Crystal & Symmetry & System & Method & Calculated lowest direct bandgap [eV] \\
\hline
H6Mg2Os & Fm-3m, no. 225 & +2% biaxial strain in the (111) plane, other dimensions held & PW91 & 3.303 \\
In2GaAlO6 & R3 & +1% biaxial strain in the (0001) plane & RPBE & 1.865 \\